Simulation summary

With DFT (r2SCAN), we obtain for SrS3 [Aea2] a density ρ of 3.03 g/cm3, a signed distance to the hull of all other phases (positive above) of 32 meV per atom and an atomization energy per atom of 3.86 eV/atom.

With r²SCAN+U, we obtain for the (010) surface of V3Sr2O9 [Cc] an adsorption energy for H2O bound to a cationic metal or metalloid centre of -1.01 eV, an adsorption energy for NH3 bound to a cationic metal or metalloid centre of -0.96 eV and a cation-site adsorption energy of H2O relative to that of NH3 of -0.05 eV.

Calculations on BeHg2Te3 [Cmc21] with r²SCAN+rVV10 yield an enthalpy of formation of -0.25 eV/atom.

With r²SCAN+U, we obtain for Mo8ZrMn7Sr16O48 [P-1] a maximum on-site magnetic moment of 4.18 μ_B, a saturation magnetization of 0.08 T and an energy change from FM to the most stable non-FM ordering of -21 meV per magnetic atom.